r2SCAN+U shifted to the HSE06 gap run on Cs2MnSiO4 (space group Cmc21) finished: index of refraction for a-polarized light (589 nm) = 1.72, refractive index at 589 nm for light polarized along b = 1.72, real part of the refractive index for E ∥ c at 589 nm = 1.73